Calculated properties

KMo3Se3 [P63/m, #176], (12-30)-oriented surface by r²SCAN+rVV10 -> work function φ 3.73 eV
Li2PtGa [F-43m, #216], (110)-oriented surface by DFT-r2SCAN -> work function φ 3.80 eV
SnGe8 [P-3, #147], (2-1-11)-oriented surface by r²SCAN+rVV10 -> work function φ 4.61 eV
Ac3Bi2 [R-3m, #166], (0001)-oriented surface by optB86b-vdW -> work function φ 3.12 eV
V3Ni13Zn2 [Cmmm, #65], (010)-oriented surface by DFT-r2SCAN -> work function φ 4.64 eV
TaMo5N9 [Cm, #8], (010)-oriented surface by DFT-r2SCAN -> work function φ 3.97 eV
TiWN3 [Cmcm, #63], (011)-oriented surface by DFT-r2SCAN -> work function φ 5.05 eV
WGaB [Cmcm, #63], (170)-oriented surface by DFT-r2SCAN -> work function φ 4.53 eV
Ni5Cu12O [P-4m2, #115], (001)-oriented surface by DFT-r2SCAN -> work function φ 5.31 eV
Ta2Ru3Zn2 [I4/mmm, #139], (001)-oriented surface by DFT-r2SCAN -> work function φ 3.73 eV
MgHfIr2 [Fm-3m], (210) surface by DFT-r2SCAN -> work function φ 3.90 eV
Cr4ZrN5 [I4/m, #87], (310)-oriented surface by DFT-r2SCAN -> work function φ 3.43 eV
RhB [P63/mmc], (10-12) surface by DFT-r2SCAN -> work function φ 4.99 eV
CaBe13 [Fm-3c, #226], (100)-oriented surface by DFT-r2SCAN -> work function φ 3.40 eV
W3Al2Si4 [C2, #5], (001)-oriented surface by DFT-r2SCAN -> work function φ 4.32 eV
BaCuGa [Pnma, #62], (010)-oriented surface by DFT-r2SCAN -> work function φ 2.58 eV